DFT results

crystal, symmetry, method, result
SiBAsO6, P1, "diffusion Monte Carlo on cohesion (with LDA's fixed nodes, against r2SCAN+rVV10)", diffusion Monte Carlo correction to the cohesive energy -0.04 eV per atom
Bi2Co2O5, Pccn, r2SCAN+U+rVV10, maximum atomic magnetic moment μ_max 2.45 μ_B; magnetic polarization J 0.00 T; ferromagnetic stabilization energy relative to the lowest competing magnetic order -36 meV per magnetic atom